Task: estimate the HSE06 result for monoclinic Ga5AlAs2Sb4 in Cm, No. 8.
Answer: theoretical widest gap near the Fermi level 0.453 eV and theoretical gap between filled and empty levels 0.453 eV

Task: estimate the PBEsol result for triclinic Ag13In2 in P-1, No. 2.
Answer: volume 17.3 Å³/atom